Crystal	Space group	System	Functional	Result
Au2Ag	I41/amd	neutral Ag vacancy, 24-atom cell	DFT-PBEsol	density of states within about 0.4 eV of the Fermi energy 0.317 states/eV per atom
Sr2NiCu3Si2	P3m1	-	r2SCAN+rVV10	density of states within about 0.4 eV of the Fermi energy 0.388 states/eV per atom
trigonal intermetallic Y3PtZn2	P-3m1	-	DFT-PBEsol	density of states within about 0.4 eV of the Fermi energy 0.618 states/eV per atom
cubic hafnium zirconium nitride (Hf3ZrN)	Pm-3m	N-site C (C_N), 1 in 8	DFT-r2SCAN	density of states within about 0.4 eV of the Fermi energy 0.852 states/eV per atom
Au3Sn2Bi	P21/m	-	MS0	density of states within about 0.4 eV of the Fermi energy 0.404 states/eV per atom
tetragonal lanthanum palladium gold arsenide (La2Pd3AuAs4)	P-4m2	neutral As vacancy (V_As) (site 3 of 3), 30-atom cell	optPBE-vdW	density of states within about 0.4 eV of the Fermi energy 0.418 states/eV per atom
Nb2CSSe	P3m1	-	TM	density of states within about 0.4 eV of the Fermi energy 0.270 states/eV per atom
rhombohedral manganese mercury telluride (MnHgTe2)	R-3m	Hg-site Al (Al_Hg), 1 in 7	DFT-PBEsol	density of states within about 0.4 eV of the Fermi energy 0.586 states/eV per atom; spin polarization near E_F -5.13 %; total spin magnetic moment of the cell 22.31 μ_B; largest on-site spin moment 3.316 μ_B
orthorhombic titanium iridium silicide (TiIrSi)	Pnma	-	DFT-HSE06	density of states within about 0.4 eV of the Fermi energy 0.484 states/eV per atom
hexagonal intermetallic FeCo7	P-6m2	Co-site Al (Al_Co) (site 3 of 4), 3.57% Al	DFT-PBEsol	density of states within about 0.4 eV of the Fermi energy 1.174 states/eV per atom; spin polarization near E_F -31.98 %; total spin magnetic moment of the cell 49.66 μ_B; largest on-site spin moment 2.221 μ_B
tetragonal intermetallic In2Au2Sn3	I4mm	-	MS-B86bl	density of states within about 0.4 eV of the Fermi energy 0.400 states/eV per atom
hexagonal calcium rhodium arsenide (CaRh6As4)	P-6m2	As-site Zn (Zn_As) (9-fold site), 1 in 12	DFT-r2SCAN	density of states within about 0.4 eV of the Fermi energy 0.462 states/eV per atom
cubic intermetallic NbCo2Cu	Fm-3m	Cu-site Ag (Ag_Cu), 1 in 8	DFT-HSE06	density of states within about 0.4 eV of the Fermi energy 0.241 states/eV per atom
cubic intermetallic YbPdBi	F-43m	-	HSE03	density of states within about 0.4 eV of the Fermi energy 1.339 states/eV per atom
4Hb-TaS2	P63/mmc	-	OFR2	density of states within about 0.4 eV of the Fermi energy 0.540 states/eV per atom
orthorhombic vanadium titanium molybdenum sulfide (V2TiMoS8)	Pmm2	-	HSE06+D3(BJ)	density of states within about 0.4 eV of the Fermi energy 0.154 states/eV per atom; spin polarization near E_F 18.66 %; largest on-site spin moment 0.909 μ_B